## Al₃Ru₄Nb (P4/mmm)
HISS results
c33: 471.0 GPa
c44: 108.2 GPa
isotropic Poisson ratio (VRH): 0.272
longitudinal acoustic velocity (polycrystalline average): 7.000 km s⁻¹
vt (polycrystal): 3.915 km s⁻¹
ΘD (elastic): 543.5 K

## Sn₃FeMn₂ (Cmmm)
DFT-r2SCAN results
remark: doubtful
compression modulus: 53 GPa